- Ba4SrCa3Bi4 (I-42m): r2SCAN density of states within about 0.4 eV of the Fermi energy 1.116 states/eV per atom, G_VRH 12.61 GPa, E_VRH 32.30 GPa, energy of mixing ΔE_mix (reference states: BaCaBi and BaSrBi, both in space group P4/nmm) 5.621 meV/atom, Poisson's ratio (Voigt–Reuss–Hill average) 0.281, polycrystalline longitudinal elastic wave velocity vl 2.753 km s⁻¹